Simulation summary

Within DFT-PBEsol, the neutral O_i defect in La-Ru-Co compound La2Ru3Co (space group R-3m) (24-atom supercell) is found to have an electronic density of states near the Fermi level (within about 0.4 eV) of 1.229 states/eV per atom, a spin polarization near the Fermi level of -10.36 %, a net spin magnetic moment per cell of 1.232 μ_B and a largest local spin magnetic moment μ_spin of 0.571 μ_B.
inverse Heusler Fe2CoGe was studied in PET-OMat-S (machine-learned potential), where its Voigt–Reuss–Hill shear modulus equals 84.34 GPa, its Young's modulus (Voigt–Reuss–Hill average) equals 221.8 GPa, its elastic tensor component C11 equals 264.2 GPa, its elastic tensor component C12 equals 167.0 GPa, its elastic tensor component C44 equals 121.9 GPa and its ν_VRH equals 0.315.
Within PBEsol+U, the N_O defect (next to 2 H) in Fe1 H2 O5 P1 (space group C2/c) (x_N = 10%) (remark: not the ground state) is found to have a net spin magnetic moment per cell of 9 μ_B and a largest local spin magnetic moment μ_spin of 4.204 μ_B.
The neutral Mo_N defect in C2 Mo3 N2 Zr1 (space group C2/m) (relative to the pure elements, supercell of 32 atoms) was studied in r2SCAN-L (remark: doubtful: it includes the strain energy of another functional's geometry), where its formation energy E_f equals 8.1 eV.
The neutral Cu_i defect in I1 O6 Pb1 Sc1 (space group P312) (27-atom supercell) was studied in hybrid DFT (HSE06) (remark: doubtful: a hybrid seldom loses a moment, so this one has probably kept a false state from its start), where its calculated largest gap near E_F equals 1.757 eV, its calculated energy separation between the highest filled and lowest empty states equals 0.000 eV, its net spin magnetic moment per cell equals 0.000 μ_B and its largest local spin magnetic moment μ_spin equals 0.000 μ_B.
Within DFT (r2SCAN), the Ti_Mn defect (site 2 of 4) in As3 Mn4 P1 (space group Pm) (1 out of 16) is found to have an electronic density of states near the Fermi level (within about 0.4 eV) of 0.446 states/eV per atom, a spin polarization near the Fermi level of 10.70 %, a net spin magnetic moment per cell of 53.82 μ_B and a largest local spin magnetic moment μ_spin of 3.801 μ_B.
Within optPBE-vdW, yttrium scandium telluride (YScTe4) (space group C2/c) is found to have an electronic density of states near the Fermi level (within about 0.4 eV) of 0.330 states/eV per atom.
The (001) surface of FeB-type zirconium monogermanide (13.4 Å thick film) was studied in r2SCAN+SOC, where its electronic density of states near the Fermi level (within about 0.2 eV) equals 0.474 states/eV per atom.
Within DFT (r2SCAN), the V-Fe compound V3Fe2 (space group P4/mmm) (remark: doubtful: two programs disagree under PBEsol) is found to have a magnetic moment of 0.3 μB/atom.
the Ca-Ru-Ga compound CaRu2Ga3 (space group Cmcm) was studied in DFT-PBEsol, where its electronic density of states near the Fermi level (within about 0.4 eV) equals 0.570 states/eV per atom.
Within PBEsol+SOC, the (001) surface of U-Pt compound UPt (space group Cmcm) (9.9 Å thick film) is found to have a magnetic moment of 0.5 μB/atom.
The (010) surface of LaCo2Ga5 (space group Immm) (17.1 Å film) was studied in DFT (r2SCAN), where its electronic density of states near the Fermi level (within about 0.2 eV) equals 0.491 states/eV per atom.
As1 Cu1 La1 Mg1 P1 (space group Cm) was studied in AM05, where its calculated E_g equals 0.5 eV.
francium tantalum chloride (Fr2TaCl6) (space group Fm-3m) was studied in hybrid DFT (HSE06), where its electronic density of states near the Fermi level (within about 0.2 eV) equals 1.229 states/eV per atom.
Hf substituting for Np in NpP (space group Fm-3m) (1 in 16) was studied in DFT (r2SCAN) (remark: doubtful: it includes the strain energy of another functional's geometry), where its substitution energy E_sub equals -0.3 eV.
As4 Bi1 Sb3 Se4 (space group Cm) was studied in HSE06+D3(BJ) (remark: doubtful: it includes the strain energy of another functional's geometry), where its energy relative to the composition-weighted average of BiAsSe and SbAsSe in their C2/m forms equals 3.319 meV atom⁻¹.
Within DFT (LDA), the (100) surface of YbRu2Ge2 (space group I4/mmm) (8.4 Å film) (remark: 4f levels left out) is found to have a calculated E_g of 0.0 eV.
Within rev-vdW-DF2, At6 C3 In2 Lu4 (space group C2/m) is found to have a ΔE_f of -0.5 eV/atom.
The neutral V_Br defect (4-fold site) in cesium tin bromide (CsSn2Br5) (space group Fmmm) (relative to the pure elements, supercell of 32 atoms) was studied in PBEsol+D3 (remark: doubtful: it includes the strain energy of another functional's geometry), where its formation energy E_f equals 3.7 eV.
Re substituting for Mn in VMnAl2 (space group P4/mmm) (1 in 8) was studied in DFT (r2SCAN) (remark: doubtful: it includes the strain energy of another functional's geometry), where its substitution energy E_sub equals 0.3 eV.
Within BEEF-vdW, the (100) surface of tin platinum oxide (SnPtO4) (space group Cmmm) (6.5 Å thick film) is found to have a surface energy of 1.2 J m-2.
Within GAM, the (010) surface of Cs2 Pb2 S1 Te2 (space group C2/m) (7.9 Å thick film) is found to have a conduction band minimum below the vacuum level of 2.3 eV.
Within r2SCAN+SOC, the neutral V_Pt defect (site 2 of 3) in Ba-Pt-Ga compound Ba2Pt5Ga4 (space group Fmmm) (relative to the pure elements, supercell of 33 atoms) (remark: doubtful: it includes the strain energy of another functional's geometry) is found to have a formation energy E_f of 1.5 eV.
The (100) surface of strontium calcium chromium oxide (SrCaCr2O8) (space group I-4m2) (7.4 Å thick film) was studied in HSEsol, where its calculated E_g (direct) equals 4.242 eV.
Within vdW-DF3-opt2, Hg3 Se1 Te2 (space group P3m1) is found to have a calculated energy separation between the highest filled and lowest empty states of 0.000 eV.
The (11-20) surface of lanthanum zirconium nickel germanide (LaZrNi2Ge2) (space group P-3m1) (8.3 Å thick film) was studied in rev-vdW-DF2, where its electronic density of states near the Fermi level (within about 0.2 eV) equals 0.808 states/eV per atom.
The (111) surface of In3Sn (space group Pm-3m) (10.8 Å film) was studied in DFT (r2SCAN), where its average nearest-neighbour interatomic distance equals 3.201 Å, its vertical distance between the film's topmost and bottommost nuclei equals 7.994 Å and its shortest interatomic contact equals 3.126 Å.
A neutral Cr-on-Ti antisite (site 3 of 4) in WTi8CrC10 (space group C2/m) (40-atom cell, from the pure elements) was studied in SevenNet-0 (machine-learned potential), where its formation energy E_f equals 2.3 eV.
Within DFT (r2SCAN), the (100) surface of chromium tin oxide (CrSnO4) (space group I-4m2) (3.8 Å thick film) is found to have an IP of 6.5 eV.
The neutral V_Fe defect in elpasolite-type K2LiFeF6 (40-atom supercell) was studied in DD-RSH-CAM, where its calculated largest gap near E_F equals 4.727 eV, its calculated energy separation between the highest filled and lowest empty states equals 3.450 eV, its net spin magnetic moment per cell equals 12 μ_B and its largest local spin magnetic moment μ_spin equals 3.932 μ_B.
Within DFT-PBEsol, the (0001) surface of Co-Ni compound Co3Ni (space group P6_3/mmc) (7.9 Å thick film) is found to have a surface energy of 2.6 J m-2.
the Ca-Mg-Zn compound CaMg3Zn8 (space group Cm) was studied in hybrid DFT (HSE06), where its electronic density of states near the Fermi level (within about 0.4 eV) equals 0.256 states/eV per atom.